rVV10 run on PtVSSe₃ (#156) (remark: without LO-TO splitting) finished: highest phonon wavenumber at q = 0 (without LO–TO splitting) = 268 1/cm